| formula | case | functional | remark | shortest bond length between an N atom of the adsorbate and an Hf atom of the surface [Å] | largest adsorption-induced change in N-H bond length [Å] |
|---|---|---|---|---|---|
| adsorbed NH2 on a bare monoclinic HfO2 (001) surface | molecular adsorption, coverage 0.95 nm⁻² | r2SCAN+rVV10 | the surface is metastable, as it has a lower form | 2.31 | -0.011 |